Crystal & Symmetry & Functional & Bulk modulus B [GPa] \\
\hline
CoPt$_3$O$_6$ (cobalt platinum oxide) & No. 65 & DFT-r2SCAN & 222 \\
Ca4MnO5 & I4/m & r2SCAN+U & 123 \\
V2WMo & F-43m & DFT-r2SCAN & 245 \\
MnNi7 & Fm-3m & DFT-r2SCAN & 205 \\
Sr$_2$O$_2$F$_2$ & No. 12 & DFT-r2SCAN & 78 \\
LiScSe$_2$ (lithium scandium selenide) & No. 166 & r2SCAN+rVV10 & 52 \\
Hf$_3$CuSi$_3$ (hafnium copper silicide) & No. 12 & DFT-r2SCAN & 163 \\
MgBe$_2$Se$_3$ (magnesium beryllium selenide) & No. 9 & r2SCAN+rVV10 & 69 \\
SnK$_2$As$_2$S$_6$ & No. 147 & r2SCAN+rVV10 & 35 \\
Au1 Ca2 N1 & Cmcm, no. 63 & DFT-r2SCAN & 65 \\
BiScTe3 & R3m & r2SCAN+rVV10 & 31 \\
Ba$_2$CdRuO$_6$ (barium cadmium ruthenium oxide) & No. 225 & DFT-r2SCAN & 132 \\